Simulation summary

| crystal | symmetry | system | theory | result |
|---|---|---|---|---|
| V2O5 | - | sheet, +0.75% biaxial strain in its plane | PBE | energy relative to the unstrained structure 0.744 meV atom⁻¹; mean normal membrane stress (tension positive) 1.093 N/m |
| monoclinic LaLuY2O6 | Pm | uniaxial strain ∥ [010]: -3%, transverse dimensions constant | PBEsol | energy relative to the unstrained structure 10.24 meV atom⁻¹; uniaxial stress (+ tensile, − compressive) -7.774 GPa |
| monoclinic NbWGe2Si2 | Cm | biaxial ε∥ = +1%, (001) plane | SevenNet-l3i5 (machine-learned potential) | energy relative to the unstrained structure 2.604 meV atom⁻¹; average in-plane normal stress (+ tensile, − compressive) 2.788 GPa |
| trigonal ordered Cd0.5Zn0.5Te | P3m1 | (0001) plane strained biaxially by +1.6%, remaining dimensions unchanged | MACE-MPA-0+D3(BJ) (machine-learned potential) | energy relative to the unstrained structure 5.130 meV atom⁻¹; average in-plane normal stress (+ tensile, − compressive) 1.543 GPa |
| rhombohedral NaHF2 | R-3m | uniaxial [0001] strain of -2.4% | PBEsol | energy relative to the unstrained structure 1.509 meV atom⁻¹; uniaxial stress (+ tensile, − compressive) -1.590 GPa |
| orthorhombic Ba2Sn | Pnma | uniaxial [001] strain of +1.5% | MACE-MPA-0 (machine-learned potential) | energy relative to the unstrained structure 0.716 meV atom⁻¹; uniaxial stress (+ tensile, − compressive) 0.351 GPa |
| trigonal Cu2ZnSnO4 | P-3m1 | biaxial ε∥ = -2.4%, (0001) plane | MACE-MPA-0 (machine-learned potential) | energy relative to the unstrained structure 7.870 meV atom⁻¹; average in-plane normal stress (+ tensile, − compressive) -3.859 GPa |
| trigonal In3GaTe2Se2 | P3m1 | uniaxial [1-100] strain of -3% | PBE+D3(BJ) | energy relative to the unstrained structure 4.724 meV atom⁻¹; uniaxial stress (+ tensile, − compressive) -1.633 GPa |